## Fe3Ge [Fm-3m], Sn substituting for Fe (next to 4 Fe and 4 Ge), 1 in 24
BLYP results
DOS near EF (about ±0.4 eV): 0.846 states/eV per atom
spin polarization P close to the Fermi level: -25.25 %
cell spin magnetic moment: 46.03 μB
maximum spin magnetic moment on a single atom: 2.531 μB

## Pt16GaCu15 [R-3m, no. 166]
LDA results
DOS near EF (about ±0.4 eV): 0.501 states/eV per atom